First-principles data

Sulfur replacing arsenic (site 3 of 4) in Ga4AlPAs4 in Cm, #8 (1 in 12) was studied in PBE, where its lattice constant a equals 7.027 Å, its lattice parameter b equals 4.047 Å, its length of lattice vector c equals 16.51 Å, its mean distance between the dopant and its 4 nearest neighbours equals 2.498 Å and its ΔV_atom/V_atom equals 0.702 %. ordered Ge0.5Si0.5O2 in Cmmm, #65 was studied in PBE0@PBE, where its calculated band gap E_g equals 5.39 eV.